| crystal | symmetry | functional | result |
|---|---|---|---|
| CsRbMg2Bi2 | P4mm | r2SCAN with spin-orbit coupling | r²SCAN spin-splitting energy ΔE at the VBM 0.000 meV; r2SCAN-calculated Rashba SOC parameter α of the VB edge 0.01 eV Å; CB-edge spin splitting Δ<sub>c</sub> from r2SCAN 0.000 meV; α<sub>R</sub> (CBM, r2SCAN) 0.02 eV Å; valence-band-edge valley splitting calculated with r²SCAN 0.000 meV |
| BaSrB<sub>2</sub>O<sub>5</sub> | P-1 | r2SCAN meta-GGA | theoretical density 4.01 g cm⁻³; formation energy with respect to competing phases 9 meV per atom; atomisation energy per atom 6.37 eV atom⁻¹ |